## CsRbIBr (Imm2)
PBEsol results
relative permittivity εr (electronic contribution, averaged over directions): 2.780
n_avg (long-wavelength limit, mean over directions): 1.667